## elementary step CHCCCHO* + * → CHCCCH* + O* on Ir(100)
RPBE//rev-vdW-DF2 results
remark: not checked against measurements
energy of reaction with all species adsorbed separately: -0.43 eV

## OH-functionalized Si(100)-(2×1) with one OH/H pair on each dimer, identically oriented throughout the row, reaction O-H* + O-Ta(NMe2)4* → (O)2Ta(NMe2)3* + HNMe2 (later ligand exchange; following O-H* + Ta(NMe2)5 → O-Ta(NMe2)4* + HNMe2; the grafted Ta is bonded to one O of the surface), 1.18 nm² supercell
HSE06-D3(BJ)//r2SCAN+rVV10 with a ωB97M-V cluster correction results
remark: not checked against measurements; may be largely strain
E(separated products) − E(initial state): -0.12 eV
energy of reaction to the adsorbed products, without desorption: -0.59 eV
desorption energy of the gaseous byproduct: 0.47 eV

## non-crystalline silicon oxycarbide containing 9 atom % C but no H (simulation cell Si42C10O64), reaction Si-O + HBr → Si-Br + H-O of one molecule with one Si-O bond, minimum from a search over such bonds
r2SCAN on r2SCAN+rVV10 geometries results
remark: the same calculation in r2SCAN+rVV10 missed its lab check on reaction energies; the glass is a bond-switching model
energy of the product minus that of the free molecule plus the empty glass: -0.78 eV

## dissociative step CoF → Co + F with all species adsorbed on Co/Si-terminated CoSi2(110)
r2SCAN+rVV10//rev-vdW-DF2 results
remark: this method puts whole depositions too far uphill
energy of reaction with all species adsorbed separately: -2.10 eV

## elementary step C2H2* → CHC* + H* on the Si-terminated (210) surface of HfSi (cell with b < c < a)
r2SCAN+rVV10//rev-vdW-DF2 results
remark: not checked against measurements
energy of reaction with all species adsorbed separately: 0.55 eV

## a-SiOCN (11 at.% H, Si40O40N18C10H14 supercell), reaction Si-O + HBr → Si-Br + H-O of one molecule with one Si-O bond, one representative site, d(Si–O) = 1.62 Å, ∠Si–O–Si = 120°, attacked Si bound to 3 O + 1 N, leaving O to 2 Si
PBE0-D3(BJ) on r2SCAN+rVV10 geometries results
remark: the same calculation in r2SCAN+rVV10 missed its lab check on reaction energies; the glass is a bond-switching model; the attacked bond doesn't fully break
energy of the product minus that of the free molecule plus the empty glass: 1.45 eV

## Ni(111) with 1.2 F per nm² on its terrace, etch step *Ni + *F → NiF(g) (the Ni is an adatom, and takes F from the terrace), 0.83 nm² cell
r2SCAN+rVV10 results
remark: not checked against measurements
energy change of the surface reaction up to the adsorbed products, without desorption: -0.12 eV

## clean Si0.5Ge0.5(001)-(2×1) with a_in-plane = a_Si (ε = −2.0%), reaction Se (adatom) + Si (top layer) → Se (top layer) + Si (adatom) (an adatom's exchange into the top layer), 2.36 nm² surface cell
rev-vdW-DF2//r2SCAN+rVV10 results
remark: not checked against measurements; one random arrangement of the alloy
reaction energy ΔE: 0.27 eV

## transfer of the acac ligand from Mo(acac)* to O*, forming Mo* and CH3C(O)2CHC(CH3)O* on molybdenum (111), acac: acetylacetonate
optB88-vdW//rev-vdW-DF2 results
remark: this method puts whole depositions too far uphill
energy of reaction with all species adsorbed separately: 0.59 eV

## CH2NH2* dissociating to CH2* + NH2* on Al/Cu-terminated η2 CuAl(001) in the b < c < a axis convention
RPBE//rev-vdW-DF2 results
remark: not checked against measurements
energy of reaction with all species adsorbed separately: -0.39 eV

## bare Co(0001), reaction Ti(NMe2)3* → Ti(NMe2)2* + NMe2* (further dissociation; following Ti(NMe2)4 → Ti(NMe2)3* + NMe2*; the grafted Ti is bonded to three Co of the surface), 0.84 nm² cell
r2SCAN+rVV10 results
remark: not checked against measurements
reaction energy ΔE: 1.09 eV
ΔE_r (product at best site found): 0.71 eV

## elementary step SiH3Cl* → SiH2Cl* + H* on the Si termination of NiSi2(111) at 15.6 nm⁻² Ni precoverage, surface cell area 1.15 nm²
r2SCAN+rVV10//rev-vdW-DF2 results
remark: not checked against measurements
energy of reaction with all species adsorbed separately: -0.20 eV